* trigonal BaFeTeO6 (P312): PBEsol (remark: doubtful) formation energy -1.7 eV/atom
* monoclinic cadmium oxalate (P21/c), boron replacing carbon, 1/8 substitution: r2SCAN+D4 net spin moment of the cell 1 μB, largest spin moment on one atom 0.126 μB
* triclinic Y6Sb2AsTe3 (P-1), neutral tellurium-site vacancy (site 2 of 2), 36-atom supercell, elemental reference states: SevenNet-0 (machine-learned potential) formation energy 3.7 eV
* tetragonal CaMg4Ag2 (P42/mnm), (001) slab, film 9.1 angstroms in thickness: r²SCAN (remark: doubtful) density of states within about 0.2 eV of the Fermi level 0.322 states/eV per atom
* rhombohedral CrSb3S8 (R-3m), neutral sulfur-site vacancy (next to 3 Sb), periodic cell with 24 atoms: HSE12s net spin moment of the cell 3.613 μB, largest spin moment on one atom 2.907 μB
* orthorhombic lanthanum indate (Pnma), gallium replacing indium, x_Ga = 25%: HSE06 lattice constant a 5.853 Å, lattice constant b 8.145 Å, lattice constant c 5.659 Å, mean distance from the doped site to its 6 nearest neighbours 2.032 Å, change in volume per atom -3.620 %
* rhombohedral Cd4Zn3S4Se3 (R3m), neutral zinc-site vacancy (next to 4 S), periodic cell with 42 atoms: r²SCAN mean outward shift of the defect site's first shell of neighbours 0.133 Å, largest shift of a host atom 0.266 Å
* tetragonal Sr2Ti2As2OF2 (I4/mmm), (100) slab, film 8.0 angstroms in thickness: r²SCAN mean distance to the nearest neighbour 2.289 Å, distance between the film's outermost nuclei 6.326 Å, shortest distance between two atoms 1.924 Å
* tetragonal Zr2ZnIn (P4/mmm), (110) slab, film 4.3 angstroms in thickness: HSE06 work function 3.7 eV
* rock-salt PbTe (Fm-3m), Re substituting for Pb, 3.7% Re: optB86b-vdW (remark: doubtful: the moment doesn't fit the electron count, so bands are partly filled on this k-mesh) net spin moment of the cell 1.838 μB, largest spin moment on one atom 1.190 μB
* La8Zn (I4/mmm), (110) surface, 7.5 Å film: PBEsol surface energy 0.8 J/m2
* Ta4NbW5 (P4/mmm), (110) surface, 9.1 Å film: HSE06 work function 4.9 eV
* tetragonal RuZn3 (I4/mmm): BEEF-vdW density of states within about 0.2 eV of the Fermi level 0.454 states/eV per atom
* FePtPdNi (R3m): PBEsol+DMFT largest lasting moment of a d shell in the paramagnet 2.687 μB, largest instantaneous moment of a d shell 2.874 μB
* alpha-MoB2 (P6/mmm), Cu substituting for Mo, 25% Cu: LDA (VWN) density of states within about 0.4 eV of the Fermi level 0.436 states/eV per atom
* SnPt2O6, neutral platinum-site vacancy in a sheet, periodic cell with 27 atoms: GAM (remark: doubtful) work function 7.5 eV